Calculated properties

| Crystal | System | Theory | Remark | Result |
|---|---|---|---|---|
| vacant N site near the junction of Si₄O₅N₂ with the (001) surface of Si | z = 0.1 Å into a-Si₄O₅N₂ (z = 0 at interface 2), bonding neighbors: 3 Si | HISS | one site in one model; a metastable level in HSE06; the defect moves or rebonds away from this site; the same calculation in HSE06 missed its lab check | transition level above valence band of Si (+1/0) 1.35 eV |
| interstitial hydrogen near the Si(001)/SiO₂ interface (model 3) | 8.3 Å into Si from interface 1, 2 Si bonds at q = +1, 1 Si bonds at q = -1 | HSE06 | one site in one model; a metastable level; this method missed its lab check | transition level above valence band of Si (+1/0) 0.86 eV; transition level below conduction band of Si (+1/0) 0.26 eV; transition level above valence band of amorphous SiO2 (+1/0) 4.27 eV; transition level below conduction band of amorphous SiO2 (+1/0) 3.20 eV; transition level above valence band of Si (0/-1) 0.65 eV; transition level below conduction band of Si (0/-1) 0.47 eV |
| O vacancy near the interface of HfO₂ on SiO₂ on Si(110) | in amorphous HfO₂, 2.9 Å from the first SiO₂/HfO₂ interface (interface 2), site coordinated by 4 Hf | r²SCAN | one site in one model; one charge is only metastable; the glass itself may hold the carrier; the defect moves or rebonds away from this site; a nearby site is lower; a lower state of another sort isn't counted; a lower structure may be missing; the same calculation in HSE06 missed its lab check | transition level above valence band of Si (+2/0) 1.73 eV |
| Si vacancy near the HfO₂/Si(001) interface | 1.7 Å inside the Si from Si/HfO₂ interface 1 (top (001) face of Si), site with 4 bonds to Si | r²SCAN | one site in one model; a metastable level in HSE06; not converged with the cell's size; the same calculation in HSE06 missed its lab check | transition level above valence band of Si (0/-1) 0.46 eV |
| an O vacancy near the interface of Al2O3 on Si(001) | 4.3 Å into the amorphous Al2O3 from interface 1, the upper (001) face of Si against Al2O3, at a site bonded to 3 Al | HISS | one site in one model; one charge is only metastable; includes a wider rearrangement of the stack; not converged with the cell's size; an unsure charge correction; a lower structure may be missing; the same calculation in HSE06 missed its lab check | transition level above valence band of Si (+2/+1) 2.33 eV |
| interstitial H near the Si₃N₄/Si(001) interface | 7.2 Å into Si from interface 1, 2 Si bonds at q = +1, 1 Si bonds at q = -1 | TASK | one site in one model; the same calculation in HSE06 missed its lab check | transition level above valence band of Si (+1/-1) 0.62 eV |
| O vacancy near the interface of Hf₀.₅Zr₀.₅O₂ on SiO₂ on Si(001) | 2.3 Å into the amorphous SiO2 from interface 3, the second interface of SiO2 with Hf0.5Zr0.5O2, at a site bonded to 2 Si | TASK | one site in one model; one charge is only metastable; not converged with the cell's size; the same calculation in HSE06 missed its lab check | transition level above valence band of Si (+1/0) -1.49 eV |